Computed values

LDA predicts that a neutral W vacancy in WMoS2Te2 [P3m1] (24-atom cell, from the pure elements) (remark: doubtful: it includes the strain energy of another functional's geometry) has a defect formation energy of 3.40 eV. SevenNet-l3i5 (machine-learned potential) gives a neutral P monovacancy in Ga<sub>2</sub>Al<sub>2</sub>SbPAs<sub>2</sub> [Fmm2, No. 42] (32-atom host supercell, chemical potentials taken from the elemental phases) a defect formation energy of 3.04 eV.